compound  symmetry  method  computed E$_g$ (incl. any SOC shift) − STH level depth [eV]
yttrium vanadium oxide YV$_3$O$_9$  C2/c  derived from HSE06, and from the study of self-trapping (r2SCAN, with the carrier's self-interaction removed), with any spin-orbit correction  2.57
nitric acid monohydrate ((H$_3$O)NO$_3$)  R3  derived from HSE06, and from the study of self-trapping (r2SCAN+rVV10, with the carrier's self-interaction removed), with any spin-orbit correction  2.03